Calculated properties

CoRaO$_6$At [P312, trigonal], neutral At self-interstitial ($\mathrm{At_{i}}$), 27-atom cell, from the pure elements by HSE06 (remark: doubtful: it includes the strain energy of another functional's geometry) => E$_{form}$ 4.6 eV
GaV$_4$SiN$_2$ [P$\bar{6}$m2, hexagonal], In substitutional on vanadium ($\mathrm{In_{V}}$) (site 1 of 2), 1 in 16 by PBEsol+DMFT => long-time d-shell moment in the paramagnet (maximum over sites) 0.330 μ_B, maximum instantaneous local moment of a d shell 1.882 μ_B
AgAu$_4$ [C2/m, monoclinic] by r²SCAN => closest atom–atom distance 2.898 Å
CuIrMg$_4$ [P4/mmm, tetragonal], neutral Mg-on-Cu antisite ($\mathrm{Mg_{Cu}}$), 24-atom cell by AM05 => DOS near E$_F$ (about ±0.4 eV) 0.289 states/eV per atom
CoRu [P3m1, trigonal], Mn substitutional on Co ($\mathrm{Mn_{Co}}$) (site 1 of 5), 20% Mn by TASK => DOS near E$_F$ (about ±0.4 eV) 0.907 states/eV per atom, spin polarization near the Fermi level -16.20 %, total spin moment m$_s$ of the cell 10.33 μ_B, maximum atom-resolved spin moment 3.342 μ_B
Al$_5$Co$_6$Ta [Cmmm, orthorhombic] by PBEsol => a-axis lattice constant 4.067 Å, unit cell dimension b 12.18 Å, unit-cell parameter c 5.717 Å, mass density 7.852 g/cc, average nearest-neighbor distance ⟨d$_{NN}$⟩ 2.468 Å, closest atom–atom distance 2.463 Å
MoHfO$_4$ [I4$_1$/amd, tetragonal] by PBEsol => lowest Γ-point phonon frequency excluding acoustic modes (imaginary reported as negative) -87.35 1/cm
InAgIrMg [F$\bar{4}$3m, cubic], neutral vacant Ir site ($\mathrm{Va_{Ir}}$), 32-atom cell by OFR2 => DOS near E$_F$ (about ±0.4 eV) 0.359 states/eV per atom
(11$\bar{2}$0)-oriented Ni$_2$PtSi$_3$ surface [R3m, rhombohedral], 7.4 Å film by MS0 (remark: doubtful: it includes the strain energy of another functional's geometry) => γ$_{surf}$ 1.6 J m⁻²
WNbSSe$_3$ [Pmn2$_1$, orthorhombic] by optB88-vdW (remark: doubtful: it includes the strain energy of another functional's geometry) => ΔH$_f$ -0.8 eV per atom
Ni$_2$SiO$_4$ spinel by r2SCAN0 => total magnetic moment per atom 0.6 μB/atom
SrSn2Te3 [Immm] by BEEF-vdW (remark: doubtful: it includes the strain energy of another functional's geometry) => ΔH$_f$ -0.8 eV per atom
TiSc$_8$C$_6$ [P1, triclinic], far pair by N12 => DOS near E$_F$ (about ±0.4 eV) 0.690 states/eV per atom
SnZnNb$_4$C$_2$ [P$\bar{6}$m2, hexagonal] by HSE06 => DOS near E$_F$ (about ±0.4 eV) 0.398 states/eV per atom
VCa$_6$O$_8$ [Fm$\bar{3}$m, cubic] by PBEsol => DOS near E$_F$ (about ±0.4 eV) 0.270 states/eV per atom, spin polarization near the Fermi level 98.71 %, maximum atom-resolved spin moment 0.834 μ_B
(11$\bar{2}$0)-oriented Ga$_2$Rh$_3$Mn surface [P$\bar{3}$m1, trigonal], 6.3 Å film by r²SCAN (remark: doubtful: it includes the strain energy of another functional's geometry) => γ$_{surf}$ 1.8 J m⁻²